DFT results

LiBaP (space group P-6m2, no. 187)
functional: hybrid DFT (HSE06)
energy of formation: -1.01 eV per atom

Ta2PdTe4 (space group P-3m1, no. 164)
functional: r²SCAN+rVV10
energy of formation: -0.29 eV per atom

Zr2TiNi2 (space group Pnnm, no. 58)
functional: DFT (r2SCAN)
energy of formation: -0.32 eV per atom

K4Ta2Se9 (space group P21/c, no. 14)
functional: DFT (r2SCAN)
energy of formation: -1.07 eV per atom